DFT results

formula, case, functional, remark, ZPE-uncorrected reaction energy (electronic energies only) [eV], reaction free energy at 200 °C with each gas at 1 bar [eV], reaction free energy at 300 °C with each gas at 1 bar [eV], reaction free energy at 400 °C with each gas at 1 bar [eV]
reaction Ta(CH3)3Cl2(g) + 35/4 SiH2Cl2(g) → TaSi2(s) + 15/4 SiCl4(g) + 3 SiH3CH3(g) + 2 H2(g) + 9/2 HCl(g), -, rev-vdW-DF2, "this method missed its lab check, putting depositions too far uphill", 0.14, -1.20, -1.45, -1.71
the reaction Sc(Me-amd)Cp2(g) + 3 AlH3(N(CH3)3)(g) → Al3Sc(s) + 30/11 CpH(g) + 24/11 N(CH3)3(g) + 31/11 HCN(g) + 89/11 H2(g), "Me-amd: N,N'-dimethylacetamidinate", RPBE//rev-vdW-DF2, "this method missed its lab check, putting depositions too far uphill", 6.70, -2.02, -3.56, -5.11
reaction Ti(CH3)2Cp2(g) + 1/2 Si2Cl6(g) + 11/2 H2(g) → TiSi(s) + 6 C2H4(g) + 3 HCl(g), -, RPBE//rev-vdW-DF2, "this method missed its lab check, putting depositions too far uphill", 1.75, 0.01, -0.44, -0.87
reaction 3 RhCl(PF3)2(g) + 11/4 Si2H6(g) → Rh3Si4(s) + 6 PF3(g) + 3/2 SiCl2(g) + 33/4 H2(g), -, rev-vdW-DF2, "this method missed its lab check, putting depositions too far uphill", -6.59, -12.97, -14.14, -15.31
reaction HfBr4(g) + 1/2 Si2Cl6(g) + 7/2 H2(g) → HfSi(s) + 4 HBr(g) + 3 HCl(g), -, optB88-vdW//rev-vdW-DF2, "this method missed its lab check, putting depositions too far uphill", 6.62, 5.18, 4.89, 4.61
the reaction Ti(N(CH3)2)4(g) + 2 SiH3Cl(g) → TiSi2(s) + 2 HN(CH3)2(g) + 2 CH3NCH2(g) + 2 H2(g) + 2 HCl(g), -, optB88-vdW//rev-vdW-DF2, "this method missed its lab check, putting depositions too far uphill", 4.28, 0.95, 0.31, -0.33
NiAl deposition via Ni(CO)4(g) + 2 Al(CH3)2Cl(g) → NiAl(s) + Al(CH3)Cl2(g) + 4 CO(g) + 3 CH3(g), -, r²SCAN+rVV10//rev-vdW-DF2, "this method missed its lab check, putting depositions too far uphill", 6.67, 3.07, 2.41, 1.76
the reaction Pt(MeCp)(CH3)3(g) + 26 O3(g) → Pt(s) + 9 CO2(g) + 26 O2(g) + 8 H2O(g), -, optB88-vdW//rev-vdW-DF2, "this method missed its lab check, putting depositions too far uphill", -90.37, -100.69, -102.94, -105.13
the reaction Ru(acac)2(CO)2(g) + 2 Al(CH3)3(g) → Ru(s) + 2 Al(acac)(CH3)2(g) + CH3CCH(g) + HCHO(g) + 1/2 O2(g), acac: acetylacetonate, rev-vdW-DF2, "this method missed its lab check, putting depositions too far uphill", 0.52, -0.41, -0.59, -0.77
reaction Ni(CH2CHCH2)Cp(g) + 3 CH3CH2OH(g) → Ni(s) + 8/3 CH3CHCH2(g) + 3 CH3CHO(g), -, RPBE//rev-vdW-DF2, "this method missed its lab check, putting depositions too far uphill", -0.21, -2.07, -2.40, -2.73
the reaction 5 MoH2Cp2(g) + 3/2 Si2Cl6(g) + 29/2 H2(g) → Mo5Si3(s) + 5 CpH(g) + 25/2 C2H4(g) + 9 HCl(g), -, r²SCAN+rVV10//rev-vdW-DF2, "this method missed its lab check, putting depositions too far uphill", 4.19, -0.49, -1.83, -3.09
conversion of Co(CH2CHCH2)(CO)3(g) + 3 O3(g) into elemental Co(s) + 6 CO2(g) + 5/2 H2(g), -, r²SCAN+rVV10//rev-vdW-DF2, "this method missed its lab check, putting depositions too far uphill", -24.25, -26.95, -27.45, -27.96